Computed values

PBEsol ΔSCF on r2SCAN geometries predicts that the vacancy-B pair (V_O–B_Mg) in MgO (charge +1, atom: Mg with 5 O at 2.01 to 2.15 Å and 1 B at 2.37 Å, 2.2 Å from the defect) (remark: such values missed their lab check, which had only other elements; the frozen core may make Mg's shifts 10 to 20% too large) has a Mg 2p core-electron binding energy shift (ΔCEBE) relative to the pristine lattice of 0.50 eV.
HSE06 ΔSCF on r2SCAN geometries predicts that the vacancy-Mg pair (V_C–Mg_Si) in 4H-CSi (4H polytype, charge 0, on the C site with 4 Si at 1.88 to 1.90 Å and the Si site with 4 C at 1.88 to 1.89 Å, atom: Mg with 3 C at 2.08 to 2.10 Å, part of the defect) (remark: such values missed their lab check, which had only other elements; the frozen core may make Mg's shifts 10 to 20% too large) has a ΔEB(Mg 2p) relative to Mg_Si (q = -2) of 1.70 eV.
PBEsol ΔSCF on r2SCAN geometries predicts that Mg on Al's site next to Sc on Al's site in wurtzite AlN (P63mc) (charge -1, atom: Mg with 4 N at 2.01 to 2.04 Å, part of the defect) (remark: such values missed their lab check, which had only other elements; the frozen core may make Mg's shifts 10 to 20% too large) has a ΔEB(Mg 2p) relative to Mg_Al (q = -1) of 0.02 eV.
r2SCAN ΔSCF gives the N-Mg pair (N_As–Mg_Ga) in AsGa (charge -1, atom: Mg with 1 N at 2.12 Å and 3 As at 2.62 Å, part of the defect) (remark: such values missed their lab check, which had only other elements; one k-point can split like atoms by about 0.3 eV; the frozen core may make Mg's shifts 10 to 20% too large) a ΔEB(Mg 2p) relative to Mg_Ga (q = -1) of 0.65 eV, an initial-state term of ΔEB(Mg 2p) (reference: Mg on the Ga site, defect charge -1) of 0.47 eV and a final-state contribution to the Mg 2p core-level shift relative to Mg on the Ga site in charge state -1 of 0.18 eV.
HSE06 ΔSCF on r2SCAN geometries gives the Sn-Mg pair (Sn_Ga–Mg_Ga) in GaN (charge 0, atom: Mg with 4 N at 2.01 to 2.06 Å, part of the defect) (remark: such values missed their lab check, which had only other elements; the frozen core may make Mg's shifts 10 to 20% too large) a ΔEB(Mg 2p) relative to Mg_Ga (q = -1) of 0.45 eV.
r2SCAN ΔSCF gives the Si-Mg pair (Si_Al–Mg_Al) in rhombohedral perovskite AlLaO₃ (charge 0, atom: Mg with 6 O at 1.99 to 2.06 Å, part of the defect) (remark: such values missed their lab check, which had only other elements; the frozen core may make Mg's shifts 10 to 20% too large) a ΔEB(Mg 2p) relative to Mg_Al (q = -1) of 0.26 eV, an initial-state term of ΔEB(Mg 2p) (reference: Mg on the Al site, defect charge -1) of 0.25 eV and a final-state contribution to the Mg 2p core-level shift relative to Mg on the Al site in charge state -1 of 0.01 eV.
HSE06 ΔSCF on r2SCAN geometries predicts that the S-Mg pair (S_N–Mg_B) in BN (F4̄3m) (charge 0, atom: Mg with 6 N at 1.79 to 2.44 Å, 1 S at 2.16 Å and 3 B at 2.16 Å, part of the defect) (remark: such values missed their lab check, which had only other elements; the frozen core may make Mg's shifts 10 to 20% too large) has a ΔEB(Mg 2p) relative to Mg_B (q = -1) of 1.27 eV.
PBEsol ΔSCF on r2SCAN geometries predicts that the Mg-Be pair (Mg_In–Be_In) in InP (charge 0, atom: Mg with 3 P at 2.45 to 2.48 Å, part of the defect) (remark: such values missed their lab check, which had only other elements; one k-point can split like atoms by about 0.3 eV; the frozen core may make Mg's shifts 10 to 20% too large) has a ΔEB(Mg 2p) relative to Mg_In (q = -1) of 0.92 eV.